We ran transition-state theory on rev-vdW-DF2//r2SCAN+rVV10 on the reaction Ta(NMe2)5 → Ta(NMe2)4* + NMe2* (Ta(NMe2)5 = pentakis(dimethylamido)tantalum) on bare W(110) (1.13 nm² cell, gas at 10 Pa) (remark: this method missed its lab check on sticking probabilities) and found that its base-10 logarithm of the reverse rate coefficient in s⁻¹ at 250 °C is -3.9 and its log10 of the reactive sticking probability at 250 °C is 0.0.

We ran transition-state theory on optB88-vdW//r2SCAN+rVV10 on the reaction [C4H9S]* + TaCl5 → Cl* + [C4H9S]TaCl4* at a full inhibitor layer of butanethiol (bound by BuSH → C4H9S* + ½ H2; 5.9 per nm²), less one molecule per cell, on bare Mo(110) slab (1.54 nm² surface unit cell, gas-phase pressure of 10 Pa) (remark: not checked against measurements; from a constrained structure, not a true saddle; other bonds change too; the top may be a constrained point on the way into the layer; with estimated vibrations) and found that its base-10 logarithm of the reverse rate coefficient in s⁻¹ at 400 °C is -4.3.